We ran PBEsol on the band of the antisymmetric Si-Cl stretch of Cl bonded to Hf and Si (one mode per cell) at the reacting site after the step O-H* + Si(nPr)Cl3 → O-Si(nPr)Cl2* + HCl on hydroxylated monoclinic HfO2(-111), with 2.3 terminal OH and 2.3 bridging OH per nm² (1.3 nm² cell) (remark: the product may have lower forms) and found that its mean bond distance of the stretching bonds is 2.250 Å.
When the band of the O-H stretch of weakly hydrogen-bonded OH bonded to Al (one mode per cell) at the reacting site after the step O-H* + HfCl4 → O-HfCl3* + HCl on amorphous Al2O3 with 7.2 OH per nm² (1.1 nm² cell) is calculated with PBEsol (remark: one small patch, and a learned potential made the glass; other bonds also changed, which the equation doesn't show; the product may have lower forms), the mean bond distance of the stretching bonds is 0.974 Å.
When the band of the Ga-N stretch of N bonded to three Ga and Hf (mixed with the symmetric Hf-N stretch of N bonded to three Ga and Hf; the higher in wavenumber of 2 such; one mode per cell) at the reacting site after the step HfCl4 → HfCl3* + Cl* on bare GaN(10-10) (1.0 nm² cell) is calculated with rev-vdW-DF2 (remark: the product may have lower forms), the mean bond distance of the stretching bonds is 1.987 Å.
When the band of the antisymmetric W-C stretch of C bonded to O and W (one mode per cell) at the reacting site after the step W(CO)6 → W(CO)5* + CO* on clean Mo(110) surface (supercell cross-section 1.1 nm²) is calculated with rev-vdW-DF2 (remark: the product may have lower forms), the mean bond distance of the stretching bonds is 2.044 Å.
We ran r2SCAN+rVV10 on the band of the free O-H stretch of hydrogen-bonded OH2 bonded to Y (one mode per cell) at the reacting site before the step Y-O-H* + HfCl4 → Y-O-HfCl3* + HCl (earlier: YCp3 binds at O-H and loses Cp as CpH, then H2O replaces the grafted group's Cp with OH, releasing CpH (twice)) on (101)-oriented alpha-cristobalite SiO2 with 4.9 Q3 Si-OH surface sites per nm² (supercell cross-section 1.6 nm²) (remark: one OH had gained or lost an atom beforehand, which the equation doesn't show) and found that its mean bond distance of the stretching bonds is 0.963 Å.
We ran r2SCAN+rVV10 on the band of the symmetric N-C stretch of CH3 bonded to N (one mode per cell) at the reacting site after the step Ge-H* + SiMe3(NMe2) → Ge-NMe2* + SiHMe3 on H/Ge(100)-(2×1) at 1 ML coverage (one H on each dimerized Ge) (supercell cross-section 1.3 nm²) (remark: the product may have lower forms) and found that its mean bond distance of the stretching bonds is 1.453 Å, its k∥ (Cartesian, interatomic, along the bond) is 20.1 eV/Å² and its proportion of the band due to the named motion is 80 %.
We ran r2SCAN+rVV10 on the band of the Si-H stretch of SiH bonded to two Ge and Si (one mode per cell) at the reacting site after the step SiH3CH3(g) → SiH2CH3* + H* (at the two atoms of one dimer (bare Si and bare Si)) on clean Si0.25Ge0.75(001)-2×1 (supercell cross-section 2.5 nm²) (remark: the product may have lower forms) and found that its mean bond distance of the stretching bonds is 1.494 Å and its k∥ (Cartesian, interatomic, along the bond) is 16.1 eV/Å².
We ran rev-vdW-DF2 on the band of the antisymmetric N-H stretch of weakly hydrogen-bonded NH2 bonded to Hf and Si (one mode per cell) at the reacting site before the step N-HfCl2(NH2)* + NH3 → N-HfCl(NH2)2* + HCl (earlier: HfCl4 binds at N-H and loses Cl as HCl, then NH3 replaces the grafted group's Cl with NH2, releasing HCl) on β-Si3N4(0001) functionalized with NH2 at 6.0/nm² and NH at 6.0/nm² (supercell cross-section 1.5 nm²) and found that its mean bond distance of the stretching bonds is 1.022 Å.
When the band of the Si-Si stretch of SiH bonded to two Cl and Si (mixed with the symmetric Si-Cl stretch of Cl bonded to Si; motion of the slab's own bonds; one mode per cell) at the reacting site after the step SiH2Cl2(g) → SiHCl2* + H* (at an adatom and the nearest rest atom (bare Si and bare Si)) on clean Si(111)-(2×2) adatom surface (supercell cross-section 1.5 nm²) is calculated with rev-vdW-DF2 (remark: the product may have lower forms), the mean bond distance of the stretching bonds is 2.351 Å.
We ran PBEsol on the band of the Mo-Cl stretch of Cl bonded to Mo (one mode per cell) at the reacting site before the step MoO2Cl* → MoO2* + Cl* (earlier: MoO2Cl2 dissociates at its bond to Cl) on bare W(110) (1.1 nm² cell) (remark: other bonds also changed, which the equation doesn't show) and found that its mean bond distance of the stretching bonds is 2.277 Å.
We ran r2SCAN+rVV10 on the band of the Al-N stretch of NH2 bonded to Al (one mode per cell) on AlN(10-10), with one NH2 on each top Al and one H on each top N (0.9 nm² cell) and found that its mean bond distance of the stretching bonds is 1.829 Å, its k∥ (Cartesian, interatomic, along the bond) is 15.5 eV/Å² and its proportion of the band due to the named motion is 76 %.
We ran r2SCAN+rVV10 on the band of the Mo-Cl stretch of Cl bonded to Mo (mixed with the skeletal bend at Mo bonded to Cl and three O; one mode per cell) at the reacting site after the step O-H* + MoO2Cl2 → O-MoO2Cl* + HCl on GaAs(110) slab with a single H adsorbed on every top-layer As and a single OH on every top-layer Ga (supercell cross-section 1.4 nm²) (remark: the product may have lower forms) and found that its mean bond distance of the stretching bonds is 2.261 Å, its k∥ (Cartesian, interatomic, along the bond) is 16.2 eV/Å² and its proportion of the band due to the named motion is 80 %.
When the band of the symmetric C-H stretch of CH2 bonded to C and Ir (one mode per cell) at the reacting site after the step Ru(EtCp)2 → C14H17Ru* + H* (Ru(EtCp)2 dissociates at a C-H bond of an ethyl's CH3) on Ir(111) with 0.25 ML of O in fcc hollows, (2×2) (supercell cross-section 1.0 nm²) is calculated with r2SCAN+rVV10 (remark: the product may have lower forms), the mean bond distance of the stretching bonds is 1.095 Å and the k∥ (Cartesian, interatomic, along the bond) is 29.4 eV/Å².
When the band of the Al-C stretch of CH3 bonded to Al and Ru (mixed with the symmetric Ru-O stretch of O bonded to Al and three Ru; Al-C stretch of CH3 bonded to Al; the lower in wavenumber of 2 such; one mode per cell) at the reacting site after the step AlMe3 → AlMe2* + Me* on Ru(0001)-(2×2)-O (hcp hollow, 1/4 ML) (supercell cross-section 1.0 nm²) is calculated with rev-vdW-DF2 (remark: the product may have lower forms), the mean bond distance of the stretching bonds is 2.004 Å.
We ran rev-vdW-DF2 on the band of the antisymmetric C-H stretch of CH3 bonded to N (3 modes per cell) at the reacting site after the step O-H* + Hf(NMe2)4 → O-Hf(NMe2)3* + HNMe2 on hydroxylated MgO(111) surface (13.1 bridging OH/nm²) (supercell cross-section 0.9 nm²) (remark: the product may have lower forms) and found that its mean bond distance of the stretching bonds is 1.103 Å.
When the band of the symmetric Ti-O stretch of O bonded to three Ti (the lower in wavenumber of 2 such; 7 modes per cell) on TiN(111), with a full layer of O in the places of the next N, and H on one O in three (0.9 nm² cell) is calculated with rev-vdW-DF2 (remark: an idealized termination), the mean bond distance of the stretching bonds is 1.976 Å.